Relaxed structures from a DFT study of Si on C's site near the interface of SiO2 on 4H-SiC(1-100)

They can include metastable forms and reference structures, such as a clean host or a free molecule. Learned potentials proposed many of the starting structures, and made any amorphous part.

A periodic cell (C79H4O69Si113, charge +2), relaxed in r2SCAN:
265
Lattice="12.3112 0 0 0 10.0772 0 -0.1149 0.7693 25.09" pbc="T T T"
Si 7.63 5.035 0.102
C 7.771 6.875 0.118
C 4.662 7.228 0.149
Si 4.548 5.292 0.15
C 1.527 7.204 0.226
H 3.057 10.076 0.162
Si 10.799 5.048 0.284
Si 1.502 5.308 0.299
C 10.815 6.919 0.3
Si 8.919 9.506 0.712
C 6.812 9.546 0.858
C 6.079 4.564 1.038
Si 6.288 7.697 1.002
Si 6.087 2.706 1.13
Si 3.016 2.814 1.097
C 9.179 4.531 1.126
Si 12.286 7.739 1.145
Si 3.092 7.76 1.117
C 12.149 9.637 1.113
Si 0.016 2.667 1.16
Si 9.212 2.709 1.187
C 0.023 4.531 1.174
C 3.056 4.697 1.178
Si 9.246 7.379 1.174
C 3.047 9.641 1.17
Si 1.451 0.205 2.028
C 1.542 2.087 2.032
C 4.547 2.122 2.012
Si 10.728 0.242 2.144
C 10.751 2.098 2.056
C 7.631 2.163 2.079
Si 4.39 0.314 2.152
Si 7.537 0.365 2.281
C 6.171 7.14 2.829
Si 6.127 5.227 2.865
Si 9.198 5.172 2.94
Si 12.294 5.207 2.942
Si 3.055 5.264 2.945
C 12.291 7.113 2.918
C 3.068 7.155 2.905
C 9.219 7.06 2.976
Si 1.518 2.722 3.824
Si 4.579 2.746 3.835
Si 10.75 2.717 3.844
C 1.522 4.609 3.835
C 4.6 4.623 3.799
C 7.647 4.615 3.812
C 10.748 4.59 3.82
Si 1.517 7.748 3.818
Si 4.615 7.744 3.775
Si 7.674 7.725 3.815
Si 10.759 7.725 3.836
C 1.488 9.642 3.799
C 4.611 9.649 3.804
Si 7.662 2.756 3.869
C 7.656 9.629 3.891
C 10.721 9.623 3.854
Si 3.019 0.206 4.72
Si 12.278 0.193 4.736
C 3.049 2.095 4.703
C 6.119 2.098 4.699
C 9.206 2.095 4.719
C 12.286 2.086 4.705
Si 6.114 0.213 4.767
Si 9.211 0.203 4.771
Si 1.512 5.237 5.622
Si 4.597 5.243 5.595
Si 7.666 5.246 5.608
Si 10.746 5.234 5.61
C 1.517 7.133 5.595
C 4.609 7.141 5.56
C 7.673 7.137 5.589
C 10.754 7.126 5.604
Si 3.045 2.722 6.492
Si 6.129 2.724 6.489
Si 9.215 2.722 6.514
Si 12.279 2.719 6.497
C 3.059 4.61 6.492
C 6.126 4.608 6.47
C 9.21 4.609 6.485
C 12.276 4.606 6.497
Si -0.025 7.75 6.511
Si 3.062 7.748 6.485
Si 6.138 7.755 6.487
Si 9.216 7.754 6.503
C -0.03 9.639 6.497
C 3.049 9.64 6.475
C 6.127 9.643 6.501
C 9.215 9.643 6.515
C 4.59 2.091 7.335
C 1.5 2.091 7.361
C 7.668 2.093 7.362
C 10.754 2.099 7.4
Si 1.504 10.275 7.39
Si 4.585 10.275 7.38
Si 7.675 10.277 7.398
Si 10.755 10.278 7.416
C 6.147 7.128 8.245
Si 3.058 5.234 8.295
Si 6.125 5.236 8.253
Si 9.213 5.24 8.281
Si 12.267 5.236 8.295
C -0.033 7.129 8.286
C 3.066 7.129 8.264
C 9.215 7.132 8.268
Si 1.49 2.709 9.146
Si 4.595 2.716 9.102
Si 7.667 2.719 9.145
C 7.66 4.606 9.105
C 4.595 9.626 9.13
Si 10.755 2.725 9.205
C 1.495 4.598 9.153
C 4.611 4.604 9.173
C 10.732 4.615 9.215
Si 4.623 7.741 9.154
Si 1.518 7.752 9.163
Si 7.679 7.758 9.164
Si 10.736 7.758 9.196
C 1.505 9.639 9.158
C 7.682 9.643 9.155
C 10.76 9.647 9.182
C 3.054 2.057 9.923
C 6.112 2.08 9.97
C 9.2 2.089 10.031
Si 3.061 10.237 10.027
Si 6.13 10.274 10.014
C -0.012 2.107 10.115
Si -0.02 10.281 10.1
Si 9.22 10.283 10.066
Si 1.489 5.244 10.931
Si 7.65 5.244 10.863
C 1.523 7.135 10.934
C 4.666 7.121 10.931
C 7.684 7.141 10.938
Si 4.651 5.228 10.999
Si 10.723 5.267 11.034
C 10.716 7.159 10.995
Si 3.039 2.707 11.63
Si 6.068 2.683 11.734
Si 9.213 2.693 11.814
C 3.038 4.595 11.754
C 9.125 4.569 11.786
Si 3.114 7.705 11.787
Si -0.026 7.773 11.82
Si 6.175 7.807 11.839
C 3.075 9.576 11.802
C 6.139 9.68 11.773
C 9.224 9.701 11.847
Si -0.012 2.764 11.944
C 6.209 4.557 11.868
C -0.039 4.658 11.931
Si 9.18 7.825 11.884
C -0.016 9.635 11.889
C 4.516 2.094 12.604
C 7.606 2.119 12.645
C 1.613 2.056 12.66
C 10.738 2.095 12.728
Si 1.57 10.228 12.705
Si 4.593 10.281 12.67
Si 7.65 10.329 12.693
Si 10.765 10.299 12.807
O 8.699 4.948 13.156
O 3.29 6.931 13.235
O 12.242 7.111 13.317
Si 7.157 4.453 13.543
Si 2.995 5.341 13.469
O 6.383 7.483 13.458
O 8.977 7.558 13.508
Si 0.085 5.513 13.623
H 10.67 2.485 13.754
O 7.307 2.838 13.896
O 2.12 2.533 13.957
Si 3.765 2.776 14.145
H 4.627 9.816 14.07
O 1.565 5.256 14.203
O 1.726 9.717 14.229
O 7.609 9.705 14.2
O 4.01 4.404 14.336
Si 7.655 8.074 14.341
O 10.826 9.828 14.372
O 11.374 5.074 14.785
O 6.654 5.125 14.884
O 4.191 2.064 15.503
O 2.795 7.735 15.739
Si 1.76 8.992 15.673
O 7.645 7.771 15.927
Si 11.184 9.393 15.9
O 0.236 8.509 15.961
O 11.011 3.077 16.437
Si 11.325 4.666 16.35
Si 6.102 5.15 16.403
O 5.071 6.399 16.469
O 9.953 8.636 16.586
O 11.49 0.59 16.83
Si 3.982 7.516 16.836
O 2.275 10.088 16.764
Si 4.191 2.825 16.936
O 5.481 3.769 16.967
O 2.949 3.849 17.104
O 0.438 4.917 17.119
O 10.111 5.443 17.06
O 4.619 9.013 17.117
Si 8.507 8.315 17.226
O 7.405 5.25 17.308
Si 11.684 2.024 17.463
O 0.923 2.409 17.712
Si 3.581 10.139 17.736
Si 1.516 3.915 17.824
O 7.767 9.609 17.925
O 4.166 1.56 17.955
Si 8.805 5.515 18.007
O 3.234 7.086 18.218
O 8.684 7.123 18.351
O 11.015 2.164 18.928
O 8.94 4.336 19.141
O 3.175 9.578 19.209
O 1.766 4.328 19.37
Si 8.01 10.179 19.449
Si 3.316 7.996 19.553
O 9.583 9.765 19.591
O 7.886 1.759 19.729
O 4.791 7.742 20.166
Si 8.567 3.204 20.266
O 11.664 8.109 20.366
O 7.013 9.29 20.436
Si 11.276 2.134 20.522
O 2.074 7.581 20.482
Si 10.664 9.353 20.707
Si 1.181 4.321 20.866
O 0.177 3.063 21.047
Si 6.108 8.053 21.03
O 11.555 10.68 20.995
O 9.875 2.713 21.118
O 0.376 5.717 21.109
Si 0.603 7.322 21.075
O 6.925 6.656 21.235
O 7.781 4.14 21.382
O 2.433 4.131 21.931
O 9.656 8.994 21.935
Si 7.786 5.594 22.11
O 9.212 6.4 22.378
O 5.534 8.377 22.514
O 0.633 7.915 22.58
Si 9.35 7.887 23.029
O 2.978 9.008 23.127
O 7.652 1.294 23.32
Si 2.75 4.52 23.457
O 10.604 1.145 23.587
Si 1.44 8.813 23.62
Si 4.522 8.954 23.595
O 7.289 5.316 23.653
O 4.098 5.441 23.738
O 0.814 10.335 23.681
O 5.031 10.517 23.783
O 1.47 5.431 23.898
O 7.974 8.246 23.899
Si 9.104 1.554 24.047
H 10.727 5.343 23.983
O 10.619 8.143 24.026
Si 6.339 1.194 24.339
Si 12.003 1.11 24.468
O 2.881 3.279 24.556
O 9.103 3.05 24.685
O -0.036 2.702 24.767
O 5.991 2.728 24.763

A periodic cell (C79H4O69Si113, charge +2), relaxed in r2SCAN:
265
Lattice="12.3112 0 0 0 10.0772 0 -0.1149 0.7693 25.09" pbc="T T T"
Si 7.603 5.097 0.122
Si 4.527 5.288 0.145
C 7.724 6.974 0.133
C 4.615 7.206 0.134
H 3.047 10.037 0.138
C 1.501 7.201 0.218
Si 10.778 5.059 0.284
Si 1.496 5.308 0.293
C 10.792 6.936 0.298
Si 9.203 9.583 0.881
C 6.07 4.583 1.041
Si 6.176 7.756 1.036
Si 6.074 2.721 1.121
Si 3.036 2.8 1.102
C 9.162 4.552 1.124
Si 3.065 7.766 1.113
C 6.234 9.663 1.063
C 12.207 9.65 1.111
Si 0.027 2.685 1.15
Si 9.194 2.718 1.182
C 0.015 4.549 1.167
C 3.045 4.69 1.174
Si 9.213 7.435 1.202
Si 12.282 7.754 1.155
C 3.058 9.638 1.162
Si 1.519 0.214 2.026
Si 4.592 0.224 2.003
C 1.547 2.095 2.029
C 4.557 2.107 1.998
C 7.627 2.137 2.059
C 10.771 2.136 2.065
Si 7.53 0.3 2.201
Si 10.865 0.294 2.204
C 6.157 7.132 2.839
Si 6.116 5.227 2.867
Si 9.191 5.18 2.943
Si 12.293 5.215 2.941
Si 3.054 5.263 2.939
C 12.289 7.119 2.921
C 3.061 7.152 2.903
C 9.215 7.062 2.989
Si 1.525 2.723 3.819
Si 4.578 2.725 3.8
Si 7.657 2.737 3.846
Si 10.755 2.735 3.85
C 1.519 4.611 3.833
C 4.594 4.613 3.797
C 7.643 4.605 3.807
C 10.746 4.603 3.824
Si 7.663 7.732 3.816
Si 10.763 7.732 3.841
Si 1.521 7.754 3.816
Si 4.608 7.758 3.778
C 1.502 9.646 3.797
C 4.613 9.651 3.778
C 7.669 9.631 3.869
C 10.755 9.631 3.88
Si 3.055 0.199 4.692
Si 6.111 0.202 4.739
C -0.018 2.091 4.708
C 3.054 2.092 4.696
C 6.119 2.09 4.689
C 9.209 2.098 4.712
Si -0.003 0.199 4.754
Si 9.213 0.207 4.758
Si 1.512 5.239 5.617
Si 4.593 5.239 5.584
Si 7.662 5.241 5.599
Si 10.745 5.241 5.61
C 1.515 7.134 5.596
C 4.604 7.137 5.562
C 7.67 7.133 5.589
C 10.754 7.131 5.608
Si -0.029 2.722 6.495
Si 3.048 2.719 6.479
Si 6.129 2.72 6.472
Si 9.214 2.722 6.504
C 3.057 4.608 6.49
C 6.123 4.605 6.465
C 9.209 4.609 6.483
C 12.275 4.609 6.498
Si -0.022 7.751 6.511
Si 3.063 7.751 6.482
Si 6.134 7.753 6.481
Si 9.213 7.755 6.497
C -0.019 9.64 6.508
C 3.053 9.642 6.467
C 6.132 9.642 6.49
C 9.218 9.645 6.508
C 4.592 2.089 7.33
C 1.504 2.091 7.359
C 7.668 2.093 7.356
C 10.755 2.099 7.397
Si 1.518 10.275 7.387
Si 4.587 10.273 7.366
Si 7.675 10.277 7.386
Si 10.757 10.278 7.41
Si 6.123 5.236 8.244
C 6.146 7.127 8.244
Si 3.057 5.234 8.287
Si 9.211 5.241 8.273
Si 12.267 5.237 8.292
C -0.033 7.129 8.288
C 3.064 7.129 8.264
C 9.214 7.133 8.266
Si 1.492 2.709 9.139
Si 4.595 2.717 9.092
Si 7.666 2.72 9.134
C 7.658 4.606 9.103
Si 4.622 7.742 9.149
C 4.598 9.626 9.126
C 7.683 9.645 9.149
Si 10.757 2.724 9.196
C 1.494 4.598 9.152
C 4.609 4.605 9.17
C 10.729 4.614 9.215
Si 1.518 7.752 9.162
Si 7.678 7.759 9.157
Si 10.734 7.757 9.191
C 1.508 9.639 9.159
C 10.76 9.647 9.18
C 3.055 2.057 9.921
C 6.113 2.081 9.966
C 9.2 2.09 10.027
Si 3.063 10.237 10.023
Si 6.131 10.274 10.006
C -0.012 2.106 10.113
Si -0.019 10.279 10.095
Si 9.221 10.281 10.059
Si 1.487 5.244 10.927
Si 7.645 5.247 10.854
C 1.521 7.135 10.935
C 4.665 7.124 10.93
C 7.682 7.143 10.936
Si 4.645 5.231 10.992
Si 10.725 5.264 11.028
C 10.713 7.156 10.994
Si 3.038 2.71 11.625
Si 6.063 2.687 11.723
Si 9.219 2.689 11.801
C 3.035 4.596 11.753
C 9.114 4.571 11.792
Si 3.112 7.706 11.786
Si -0.027 7.771 11.819
Si 6.175 7.809 11.836
C 3.077 9.577 11.801
C 6.141 9.686 11.77
C 9.224 9.7 11.844
Si -0.012 2.763 11.936
C 6.207 4.559 11.866
C -0.043 4.655 11.932
Si 9.178 7.823 11.881
C -0.017 9.633 11.886
C 4.516 2.097 12.603
C 7.602 2.121 12.648
C 1.612 2.053 12.66
C 10.735 2.091 12.725
Si 1.569 10.225 12.703
Si 4.593 10.283 12.668
Si 7.656 10.326 12.691
Si 10.766 10.294 12.805
O 8.7 4.941 13.158
O 3.287 6.933 13.235
O 12.238 7.111 13.316
Si 7.146 4.464 13.537
Si 2.991 5.343 13.468
O 6.382 7.484 13.457
O 8.973 7.553 13.506
Si 0.079 5.513 13.625
H 10.666 2.484 13.75
O 7.33 2.842 13.884
O 2.118 2.529 13.955
Si 3.762 2.778 14.145
H 4.63 9.821 14.07
O 1.561 5.253 14.201
O 1.721 9.711 14.226
O 7.611 9.706 14.198
O 4.005 4.406 14.334
Si 7.653 8.074 14.342
O 10.819 9.826 14.37
O 11.367 5.081 14.789
O 6.641 5.117 14.883
O 4.193 2.068 15.501
O 2.784 7.731 15.742
Si 1.751 8.989 15.673
O 7.638 7.776 15.927
Si 11.176 9.395 15.901
O 0.226 8.508 15.96
O 11.005 3.081 16.431
Si 11.318 4.669 16.354
Si 6.092 5.151 16.406
O 5.06 6.399 16.47
O 9.94 8.646 16.588
O 11.487 0.595 16.822
Si 3.969 7.515 16.842
O 2.266 10.09 16.758
Si 4.183 2.825 16.937
O 5.473 3.77 16.972
O 2.94 3.848 17.098
O 0.433 4.92 17.119
O 10.105 5.442 17.07
O 4.606 9.012 17.119
Si 8.494 8.323 17.232
O 7.402 5.254 17.298
Si 11.675 2.027 17.462
O 0.914 2.412 17.712
Si 3.567 10.138 17.737
Si 1.51 3.917 17.826
O 7.75 9.615 17.931
O 4.155 1.559 17.953
Si 8.795 5.52 18.012
O 3.22 7.085 18.222
O 8.672 7.129 18.351
O 11 2.166 18.922
O 8.914 4.346 19.151
O 3.152 9.579 19.206
O 1.764 4.331 19.369
Si 7.99 10.186 19.458
Si 3.295 7.998 19.559
O 9.563 9.769 19.594
O 7.867 1.767 19.743
O 4.772 7.752 20.167
Si 8.551 3.213 20.28
O 11.642 8.109 20.355
O 6.992 9.297 20.443
Si 11.263 2.138 20.517
O 2.049 7.587 20.483
Si 10.65 9.358 20.706
Si 1.173 4.32 20.865
O 0.168 3.063 21.035
Si 6.091 8.053 21.035
O 11.544 10.684 20.986
O 9.866 2.72 21.113
O 0.359 5.714 21.097
Si 0.576 7.32 21.072
O 6.92 6.66 21.217
O 7.776 4.148 21.407
O 2.42 4.126 21.93
O 9.649 9.01 21.941
Si 7.776 5.614 22.116
O 9.205 6.422 22.368
O 5.518 8.342 22.525
O 0.584 7.906 22.579
Si 9.333 7.903 23.03
O 2.941 8.966 23.092
O 7.592 1.169 23.519
Si 2.74 4.508 23.46
O 10.573 1.143 23.6
Si 1.409 8.805 23.61
Si 4.482 8.938 23.577
O 4.091 5.424 23.734
O 7.282 5.389 23.666
O 0.786 10.33 23.657
O 4.961 10.514 23.705
O 1.462 5.429 23.893
O 7.97 8.27 23.91
H 10.706 5.361 23.981
O 10.597 8.156 24.041
Si 9.074 1.515 24.132
Si 6.19 1.191 24.424
Si 11.994 1.12 24.458
O 2.865 3.269 24.555
O 5.942 2.772 24.731
O 9.081 3.049 24.682
O -0.05 2.713 24.759

A periodic cell (C79H4O69Si113, charge +3, net moment 1 μB), relaxed in r2SCAN:
265
Lattice="12.3112 0 0 0 10.0772 0 -0.1149 0.7693 25.09" pbc="T T T"
Si 7.63 5.038 0.1
Si 4.548 5.294 0.147
C 7.77 6.878 0.117
C 4.661 7.229 0.147
C 1.527 7.205 0.224
H 3.058 10.077 0.159
Si 10.8 5.05 0.28
Si 1.503 5.309 0.295
C 10.815 6.921 0.298
Si 8.918 9.506 0.704
C 6.804 9.55 0.858
C 6.079 4.566 1.039
Si 6.285 7.699 0.998
Si 6.087 2.709 1.127
Si 3.017 2.816 1.095
C 9.18 4.534 1.125
Si 12.287 7.74 1.141
Si 3.092 7.762 1.112
C 12.15 9.639 1.111
Si 0.017 2.669 1.157
Si 9.213 2.711 1.184
C 0.024 4.533 1.173
C 3.056 4.699 1.178
Si 9.246 7.381 1.171
C 3.049 9.643 1.168
Si 1.453 0.207 2.023
C 1.542 2.089 2.032
C 4.549 2.124 2.013
Si 10.727 0.243 2.138
Si 4.398 0.313 2.143
C 10.752 2.099 2.056
C 7.632 2.166 2.078
Si 7.54 0.367 2.276
C 6.171 7.143 2.828
Si 6.127 5.229 2.86
Si 9.198 5.175 2.935
Si 12.294 5.209 2.938
Si 3.055 5.267 2.941
C 12.292 7.115 2.917
C 3.068 7.158 2.905
C 9.219 7.062 2.975
Si 1.519 2.724 3.819
Si 4.58 2.748 3.83
Si 10.751 2.719 3.839
C 1.522 4.611 3.835
C 4.6 4.625 3.8
C 7.647 4.617 3.813
C 10.748 4.591 3.82
Si 4.616 7.747 3.769
Si 7.674 7.728 3.809
Si 10.76 7.727 3.83
Si 1.518 7.75 3.812
C 1.49 9.644 3.799
C 4.611 9.652 3.803
Si 7.662 2.758 3.864
C 7.656 9.632 3.89
C 10.722 9.625 3.853
Si 3.021 0.208 4.714
Si 12.28 0.194 4.73
C 3.05 2.098 4.704
C 6.12 2.101 4.7
C 9.206 2.097 4.72
C 12.287 2.088 4.705
Si 6.115 0.215 4.761
Si 9.212 0.204 4.764
Si 1.512 5.239 5.617
Si 4.597 5.247 5.59
Si 7.665 5.249 5.601
Si 10.746 5.236 5.604
C 1.517 7.134 5.596
C 4.609 7.144 5.56
C 7.673 7.139 5.588
C 10.754 7.128 5.603
Si -0.029 2.719 6.49
Si 3.045 2.724 6.486
Si 6.128 2.727 6.482
Si 9.216 2.724 6.506
C 3.059 4.613 6.494
C 6.126 4.612 6.472
C 9.21 4.61 6.487
C 12.275 4.607 6.499
Si -0.024 7.751 6.504
Si 3.062 7.751 6.48
Si 6.138 7.759 6.48
Si 9.216 7.755 6.494
C -0.027 9.64 6.497
C 3.051 9.643 6.476
C 6.128 9.647 6.501
C 9.216 9.645 6.514
C 4.591 2.095 7.337
C 1.501 2.092 7.362
C 7.669 2.096 7.363
C 10.755 2.098 7.399
Si 1.507 10.276 7.385
Si 4.586 10.278 7.375
Si 7.676 10.28 7.39
Si 10.758 10.276 7.408
Si 6.121 5.243 8.246
C 6.147 7.133 8.245
Si 3.056 5.239 8.289
Si 9.211 5.243 8.272
Si 12.27 5.238 8.288
C -0.033 7.128 8.287
C 3.067 7.133 8.266
C 9.214 7.134 8.267
Si 1.493 2.709 9.14
Si 4.59 2.723 9.095
Si 7.665 2.724 9.134
C 7.658 4.609 9.109
Si 4.623 7.748 9.15
C 4.599 9.632 9.134
Si 10.769 2.721 9.189
C 1.493 4.599 9.155
C 4.61 4.611 9.177
C 10.727 4.61 9.22
Si 1.518 7.754 9.161
Si 7.679 7.763 9.155
Si 10.736 7.753 9.187
C 1.509 9.64 9.159
C 10.764 9.644 9.183
C 7.685 9.65 9.156
C 3.055 2.061 9.929
C 6.113 2.088 9.97
C 9.203 2.092 10.029
Si 3.063 10.241 10.027
Si 6.133 10.281 10.01
C -0.011 2.104 10.117
Si -0.014 10.275 10.098
Si 9.229 10.275 10.057
Si 7.628 5.256 10.849
Si 1.488 5.246 10.928
C 1.522 7.135 10.937
C 4.667 7.134 10.934
C 7.682 7.148 10.937
Si 4.631 5.243 10.994
Si 10.743 5.253 11.024
C 10.71 7.145 10.997
Si 3.034 2.714 11.632
Si 6.043 2.7 11.715
Si 9.255 2.667 11.785
C 3.032 4.601 11.76
C 9.082 4.572 11.826
Si 3.111 7.713 11.791
Si -0.024 7.764 11.825
Si 6.177 7.815 11.844
C 3.081 9.582 11.806
C 6.149 9.703 11.781
C 9.236 9.697 11.846
Si -0.002 2.758 11.937
C -0.044 4.649 11.938
C 6.197 4.57 11.876
Si 9.181 7.817 11.882
C -0.012 9.628 11.889
C 4.515 2.106 12.613
C 1.613 2.052 12.669
C 7.583 2.139 12.661
C 10.735 2.084 12.733
Si 1.575 10.221 12.713
Si 4.593 10.29 12.68
Si 7.68 10.311 12.697
Si 10.782 10.28 12.815
O 8.708 4.914 13.167
O 3.29 6.939 13.238
O 12.231 7.105 13.32
Si 7.112 4.498 13.538
Si 2.989 5.352 13.476
O 6.39 7.481 13.461
O 8.972 7.531 13.502
Si 0.077 5.509 13.636
H 10.664 2.483 13.755
O 7.419 2.861 13.858
O 2.114 2.532 13.963
H 4.638 9.827 14.08
Si 3.754 2.786 14.16
O 1.56 5.257 14.206
O 1.73 9.708 14.232
O 7.632 9.7 14.201
O 4.007 4.412 14.335
Si 7.662 8.065 14.354
O 10.826 9.821 14.376
O 11.361 5.06 14.785
O 6.638 5.101 14.904
O 4.207 2.075 15.505
O 2.797 7.728 15.742
Si 1.761 8.984 15.683
O 7.648 7.763 15.932
Si 11.187 9.386 15.912
O 0.236 8.499 15.957
O 11.006 3.068 16.437
Si 11.32 4.656 16.359
Si 6.094 5.149 16.439
O 5.07 6.4 16.475
O 9.949 8.627 16.58
O 11.494 0.586 16.829
Si 3.977 7.515 16.85
O 2.273 10.086 16.765
Si 4.185 2.821 16.952
O 5.477 3.766 16.991
O 2.941 3.844 17.097
O 0.437 4.913 17.113
O 10.107 5.439 17.058
O 4.614 9.011 17.122
Si 8.509 8.311 17.241
O 7.412 5.249 17.309
Si 11.681 2.019 17.472
O 0.92 2.407 17.712
Si 3.573 10.132 17.749
Si 1.512 3.913 17.829
O 7.767 9.606 17.925
O 4.158 1.554 17.96
Si 8.811 5.509 18.021
O 3.229 7.08 18.225
O 8.687 7.118 18.358
O 11.01 2.158 18.932
O 8.943 4.328 19.145
O 3.163 9.569 19.215
O 1.764 4.33 19.37
Si 8.01 10.176 19.454
Si 3.31 7.987 19.566
O 9.584 9.756 19.586
O 7.887 1.755 19.731
O 4.79 7.739 20.166
Si 8.567 3.197 20.275
O 11.66 8.1 20.365
O 7.011 9.285 20.433
Si 11.276 2.127 20.527
O 2.07 7.568 20.49
Si 10.663 9.346 20.707
Si 1.18 4.317 20.87
O 0.179 3.056 21.044
Si 6.108 8.049 21.032
O 11.555 10.672 20.994
O 9.876 2.706 21.124
O 0.369 5.709 21.114
Si 0.596 7.314 21.081
O 6.925 6.652 21.233
O 7.781 4.137 21.385
O 2.433 4.127 21.93
O 9.65 8.994 21.932
Si 7.785 5.592 22.112
O 9.209 6.399 22.382
O 5.534 8.374 22.515
O 0.626 7.913 22.582
Si 9.347 7.888 23.029
O 2.977 9.006 23.123
O 7.651 1.297 23.317
Si 2.751 4.518 23.455
O 10.604 1.148 23.585
Si 1.438 8.813 23.616
Si 4.521 8.954 23.591
O 7.285 5.315 23.654
O 4.099 5.439 23.738
O 0.815 10.335 23.679
O 5.029 10.517 23.779
O 1.471 5.43 23.898
O 7.972 8.251 23.9
Si 9.104 1.559 24.041
H 10.728 5.341 23.98
O 10.616 8.149 24.026
Si 6.336 1.197 24.332
Si 12.004 1.112 24.463
O 2.882 3.278 24.556
O 9.103 3.053 24.683
O -0.034 2.703 24.766
O 5.99 2.73 24.761
